According to r²SCAN+rVV10, the rutile-structured TiO2(100)–Pt(111) interface (remark: this method failed a lab check: a work of adhesion's change between two substrates) has a work of separation of 0.72 J m⁻² and a work of adhesion (capped at twice the metal surface energy) of 0.72 J m⁻². According to r²SCAN+rVV10, YSe(100) on top of NbAs(001) (remark: the work of separation and contact potential missed their lab checks) has a work of separation of 1.35 J m⁻² and a work function difference (film minus the substrate) of -1.23 eV. At the r²SCAN+rVV10 level, CuS(0001) on top of YSb(100) shows a work of separation of 0.93 J m⁻², a minimum distance across the interface d_min of 2.60 angstrom and a work function difference (film minus the substrate) of 1.16 eV. According to r²SCAN+rVV10, YB12(111) on top of TaSi2(0001) (remark: the work of separation and contact potential missed their lab checks) has a work of separation of 4.19 J m⁻² and a work function difference (film minus the substrate) of 1.12 eV. According to r²SCAN+rVV10, Pd3S(001) on top of XeF3(010) (remark: this method failed a lab check: work of separation) has a work of separation of 1.43 J m⁻². According to r²SCAN+rVV10, Cu3Sn(100) on top of SiO2(100) [I-42d] (remark: this method failed a lab check: work of separation) has a work of separation of 0.49 J m⁻². According to r²SCAN+rVV10, Au(110) on top of Y3Al5O12(110) (remark: this method failed a lab check: work of separation) has a work of separation of 1.02 J m⁻². At the r²SCAN+rVV10 level, Cmc21 Bi2SiO5(110) on P-43m Cu3NbS4(110) shows a work of separation of 0.86 J m⁻² and an interface dipole barrier of -2.49 eV. At the r²SCAN+rVV10 level, CuS(0001) on top of InGaN2(010) [wurtzite (10-10)] (remark: this method failed a lab check: work of separation) shows a work of separation of 1.37 J m⁻². At the r²SCAN+rVV10 level, YN(100) on top of AlInP2(001) [zincblende (100)] shows a work of separation of 1.66 J m⁻², a minimum distance across the interface d_min of 1.86 angstrom and an interface dipole barrier of -1.62 eV. According to r²SCAN+rVV10, SrAg5(11-21) on top of Mo2C(010) has a work of separation of 2.52 J m⁻², a minimum distance across the interface d_min of 2.35 angstrom and a work function difference (film minus the substrate) of -0.58 eV. According to r²SCAN+rVV10, R-3m RbErO2(0001) on P3121 GeO2(10-10) has a work of separation of 0.22 J m⁻², a minimum distance across the interface d_min of 3.06 angstrom and an interface dipole barrier of -3.31 eV. At the r²SCAN+rVV10 level, β-W(111) on top of KTbS2(0001) (remark: this method failed a lab check: work of separation) shows a work of separation of 0.36 J m⁻². According to r²SCAN+rVV10, the zinc blende-structured BN(110)–Sn(100) interface (remark: this method failed its lab check) has a work of separation of 0.39 J m⁻². According to r²SCAN+rVV10, P-43m Cu3NbS4(110) on Pnma LaFeO3(100) has a work of separation of 1.03 J m⁻² and an interface dipole barrier of 2.15 eV. At the r²SCAN+rVV10 level, Ba2BiSbO6(01-12) on top of PbS(100) shows a work of separation of 1.01 J m⁻² and an interface dipole barrier of -0.39 eV. According to r²SCAN+rVV10, C2/c Bi2Ti4O11(100) on I-42d SiO2(100) has a work of separation of 0.13 J m⁻², a minimum distance across the interface d_min of 2.66 angstrom and an interface dipole barrier of 0.21 eV. At the r²SCAN+rVV10 level, InPO4(011) on top of CdP2(100) shows a work of separation of 0.77 J m⁻² and an interface dipole barrier of 1.91 eV. At the r²SCAN+rVV10 level, SiC2N4(111) on top of rhombohedral Al2O3(0001) shows a work of separation of 1.07 J m⁻². At the r²SCAN+rVV10 level, I-42d AgGaSe2(101) on I-42d MgGeAs2(101), fit 2 shows a work of separation of 0.74 J m⁻² and an interface dipole potential step of 0.54 eV. At the r²SCAN+rVV10 level, Pb2ZrTiO6(100) [perovskite (110)] on top of CdTe(110) shows a work of separation of 0.37 J m⁻². According to r²SCAN+rVV10, TaAs(001) on top of NiSi(001) (remark: the work of separation and contact potential missed their lab checks) has a work of separation of 2.14 J m⁻² and a work function difference (film minus the substrate) of -0.30 eV. According to r²SCAN+rVV10, SrSe(100) on top of ZnAl2S4(100) has a work of separation of 0.63 J m⁻². At the r²SCAN+rVV10 level, cubic C(111) on top of KLaS2(0001) shows a work of separation of 0.27 J m⁻², a minimum distance across the interface d_min of 3.04 angstrom and an interface dipole barrier of 1.72 eV. According to r²SCAN+rVV10, Y3Al5O12(110) on top of LuN(100) has a work of separation of 1.72 J m⁻² and an interface dipole barrier of 0.46 eV. At the r²SCAN+rVV10 level, hexagonal Co(0001) on top of BP(111)B (remark: this method failed a lab check: work of separation) shows a work of separation of 2.52 J m⁻². At the r²SCAN+rVV10 level, Ia-3d Y3Al5O12(110) on Cmme Pb2OClF(001) shows a work of separation of 1.22 J m⁻² and an interface dipole barrier of 0.40 eV. At the r²SCAN+rVV10 level, V(110) on Mo2C(101) (ζ-Fe2N structure) (remark: this method failed its lab check) shows a work of separation of 5.07 J m⁻², a work of adhesion (capped at twice the metal surface energy) of 5.07 J m⁻² and a contact angle of 47 °.